Computed values

HSE06 gives Au on the Al site in CsCl-type AlCo (1/16 substitution) (remark: doubtful: it includes the strain energy of another functional's geometry) an energy of substitution of 2.97 eV.
GGA-PBEsol predicts that Si on the Al site (site 2 of 4) in ordered In0.2Al0.8P0.2As0.8 (space group Imm2) (1/20 substitution) (remark: doubtful) has an energy of substitution of 1.53 eV.
GGA-PBEsol predicts that In8Mg (space group I4/mmm) (remark: doubtful) has a N(E) within ~0.2 eV of EF of 0.397 states/eV per atom.
rMS-RPBEl predicts that the (100) facet of Cr3WV2 (space group Cmmm) (8.3 Å thick film) (remark: doubtful: it includes the strain energy of another functional's geometry) has an E_surf of 3.23 J/m².
r²SCAN gives the (110) facet of CuRhYLa (space group F-43m) (12.3 Å thick film) a WF of 2.82 eV.
r²SCAN predicts that Si5C7 (space group Pmm2) has a N(E) within ~0.4 eV of EF of 0.108 states/eV per atom.
r2SCAN+SOC predicts that a neutral Mg interstitial in SnYMg2N (space group P4/mmm) (simulation box of 30 atoms) has a N(E) within ~0.4 eV of EF of 0.214 states/eV per atom.
mBEEF predicts that Al on the Si site in RuTiSi (space group Pnma) (1/8 substitution) has a N(E) within ~0.4 eV of EF of 0.458 states/eV per atom.
SG4 gives a neutral Zn interstitial in Zn10AuPt4 (space group C2/m) (45-atom cell, μi = μi(pure element)) (remark: doubtful: it includes the strain energy of another functional's geometry) a ΔEf of -1.04 eV.
HSE06 gives a sheet of MnAsSe4 (space group C2/m) (2 ML) (remark: doubtful) a WF of 5.70 eV.
r²SCAN gives ordered SnSe0.5Te0.5 (space group Pmc21) an atomic volume of 31.3 Å3/atom.
LDA predicts that NiCoRh8 (space group P2/m) has a N(E) within ~0.4 eV of EF of 1.409 states/eV per atom, a spin polarisation near the Fermi level of -7.39 % and a largest single-site spin moment (m_max) of 1.612 μ_B.
LDA predicts that the (0001) facet of BiAs3 (space group R-3m) (3.7 Å thick film) (remark: doubtful: it includes the strain energy of another functional's geometry) has an E_surf of 0.32 J/m².
PBEsol+D3 gives Cl on the B site (site 2 of 4) in β-B3Si (1/48 substitution) (remark: doubtful: it includes the strain energy of another functional's geometry) an energy of substitution of 5.24 eV.
GGA-PBEsol gives Ga2MnO4 (space group C2/m) (remark: not the ground state) a lowest zone-centre optic mode frequency (negative when imaginary) of 64.95 1/cm.
r²SCAN predicts that the (11-20) facet of AlInSc (space group P-6m2) (7.0 Å thick film) (remark: doubtful) has a N(E) within ~0.2 eV of EF of 0.667 states/eV per atom.